Simulation summary

Compound	Symmetry	Method	Formation energy from the elements [eV/atom]
Y12Si5S28	P3, No. 143	DFT (r2SCAN)	-1.84